Computed values

We ran PBE+D4+SOC on Se [C2/m, monoclinic] (remark: doubtful: it includes the strain energy of another functional's geometry) and found that its ΔE relative to P3121 is 96.98 meV atom⁻¹.

When O₂Ti [P3₂21, trigonal] is calculated with DFT-r2SCAN, the ΔE relative to P3121 is -0.01 meV atom⁻¹.